Computed values

## FeB-type TiSi (Pnma)
MS2 results
remark: doubtful: it includes the strain energy of another functional's geometry
E_f: -0.68 eV per atom
measured: formation enthalpy -39.2 kcal/mol (orthorhombic)

## MoZrN2 (P63/mmc)
MACE-MPA-0 (machine-learned potential) results
E_f: -0.80 eV per atom

## Cd2HgZnS4 (P3m1)
r2SCAN+rVV10 results
remark: doubtful: it includes the strain energy of another functional's geometry
E_f: -0.69 eV per atom

## Sn3GeSe8 (No. 10)
DFT-LDA results
remark: doubtful: it includes the strain energy of another functional's geometry
E_f: -0.27 eV per atom

## GeSSe (No. 156)
PET-MAD-S 1.6+D3(BJ) (machine-learned potential) results
E_f: -0.26 eV per atom

## Hg3STe2 (No. 119)
MACE-MPA-0 (machine-learned potential) results
E_f: -0.15 eV per atom

## PdCo (No. 187)
WC results
remark: doubtful: it includes the strain energy of another functional's geometry
E_f: 0.12 eV per atom

## WTiSi4 (No. 67)
DFT (PBE) results
E_f: -0.39 eV per atom

## Hg3Zn3STe5 (No. 156)
revPBE results
E_f: -0.33 eV per atom

## TiVO4 (No. 119)
DFT (PBE) results
E_f: -2.67 eV per atom

## MgTeO4 (Cmcm)
DFT-LDA results
remark: doubtful: it includes the strain energy of another functional's geometry
E_f: -1.78 eV per atom

## bismuth ferrite (No. 160)
DFT (PBEsol) results
E_f: -1.24 eV per atom